Task: estimate the r2SCAN result for Ga substituting for C in CaZnC2O6 (R-3) (1 in 8).
Answer: substitutional energy 2.90 eV